DFT results

RPBE at r2SCAN's lattice predicts that the Al–C complex (Al_Si–C_i) in 4H-carborundum (polytype 4H, total charge Q = -1, local symmetry Cs) has a C-C bond distance at the defect site of 1.358 Å.